Calculated properties

* HfZrO4 (Pc), La on Zr's site next to Si on Hf's site, polar orthorhombic phase, Hf and Zr in alternate (001) planes, charge 0, spin 1/2, about C1 symmetry, nucleus: Hf with 7 O at 2.09 to 2.32 Å, 3.44 Å from the atom with the most spin: r2SCAN on HSE06 geometries (remark: a lower, rearranged state exists; the isotropic part lacks core polarization) isotropic component of the ¹⁷⁷Hf hyperfine tensor -12.6 MHz, axial part (A∥ − A_iso)/2 of the ¹⁷⁷Hf hyperfine tensor 0.35 MHz